{"formula": "cubic RhCuAl2", "sg": "Fm-3m", "case": "under +3.38% shear between [001] and [110]", "xc": "MACE-MPA-0 (machine-learned potential)", "E_strain [meV per atom]": 4.433, "stress in shear [GPa]": 3.164}
{"formula": "trigonal HfTiVN3", "sg": "P-3m1", "case": "P-3m1 site ordering, fraction of unlike pairs = 0%", "xc": "r2SCAN+rVV10", "remark": "doubtful: it includes the strain energy of another functional's geometry", "energy relative to the P3m1 ordering [meV per atom]": 6.984}
{"formula": "cubic ZrO2", "sg": "Fm-3m", "case": "6 GPa", "xc": "PBE", "m_e* [m_0]": 0.78}
{"formula": "cubic KCaZrTaO6", "sg": "F-43m", "case": "2 GPa", "xc": "r²SCAN", "atomic volume [Å³/atom]": 13.2}
{"formula": "monoclinic IrPtNi2Si4", "sg": "Pm", "case": "-2.4% (100) biaxial strain", "xc": "PBEsol", "longest center-to-vertex distance in the Ni coordination polyhedron [Å]": 2.791, "lattice strain perpendicular to the (100) planes [%]": 2.409}
{"formula": "low cristobalite (SiO2)", "xc": "non-SCC DFTB (tight binding)", "bulk modulus [GPa]": 16, "measured": "bulk modulus = 11.5 GPa (α-cristobalite (cristobalite I))"}
{"formula": "rhombohedral KAuBrI", "sg": "R3m", "case": "1.5 GPa", "xc": "GLLB-SC", "computed band gap E_g [eV]": 0.53}
{"formula": "rhombohedral Co2NiCu2", "sg": "R3m", "xc": "PBEsol", "unit-cell parameter a [Å]": 2.469, "c [Å]": 30.48, "ρ [g/cc]": 9.404, "average nearest-neighbor distance [Å]": 2.437, "shortest bond length from Cu to its first coordination sphere [Å]": 2.469, "longest center-to-vertex distance in the Cu coordination polyhedron [Å]": 2.531}
{"formula": "HgBe3S2Se2", "sg": "P3m1", "xc": "WC", "formation energy from the elements [eV atom⁻¹]": -0.68}
{"formula": "hexagonal LaIr3Si2", "sg": "P6/mmm", "case": "(0001) biaxial strain, ε_∥ = -3%, ε_⊥ = 0", "xc": "PBE", "average nearest-neighbor distance [Å]": 2.555, "shortest bond length from La to its first coordination sphere [Å]": 3.168, "longest center-to-vertex distance in the La coordination polyhedron [Å]": 3.690}
{"formula": "hexagonal PbMnS3", "sg": "P63mc", "xc": "PBE", "atomic volume [Å³/atom]": 21.4}
{"formula": "Mo2SSeTe2", "sg": "P3m1", "case": "-2% biaxial strain in the (0001) plane", "xc": "r2SCAN+rVV10", "atomic volume [Å³/atom]": 21.6}